AlMe2(OiPr) adsorbed on Si(111), with one H on each top Si atom, coverage 0.87 per nm², intact by r2SCAN+rVV10 → shortest adsorbate–surface Al–H distance 2.20 Å